First-principles data

PBEsol gives the interstitially N-doped Σ3 (111)[1-10] symmetric tilt GB in bcc Mo (GB coverage of one N atom per 0.17 nm², uniaxial strain along the GB normal at 0 K with no lateral strain, 30-site bicrystal supercell, shortest dimension 4.5 Å, 14 Å between GBs, zero strain at the solute-free bicrystal length, positive in tension) a normal stress (at 0% strain) of -4.4 GPa, a normal stress (at 3% strain) of 7.9 GPa, a normal stress (at 6% strain) of 17.4 GPa, a normal stress (at 9% strain) of 24.7 GPa and a normal stress (at 12% strain) of 30.4 GPa. RPBE gives the substitutionally Sb-doped Σ5 (210)[001] symmetric tilt GB in fcc Cu (GB coverage of one Sb atom per 0.14 nm², uniaxial strain along the GB normal at 0 K with no lateral strain, 30-site bicrystal supercell, shortest dimension 3.6 Å, 12 Å between GBs, zero strain at the solute-free bicrystal length, positive in tension) a normal stress (at 18% strain) of 10.6 GPa and a normal stress (at 19.5% strain) of 11.1 GPa. r2SCAN predicts that an interstitial phosphorus impurity at the Σ9 (114)[1-10] symmetric tilt grain boundary in body-centred cubic tungsten (GB coverage of one P atom per 0.21 nm², uniaxial strain along the GB normal at 0 K with no lateral strain, 34-site bicrystal supercell, shortest dimension 4.5 Å, 13 Å between GBs, zero strain at the solute-free bicrystal length, positive in tension) (remark: not fully relaxed) has a normal stress (at 15% strain) of 17.3 GPa.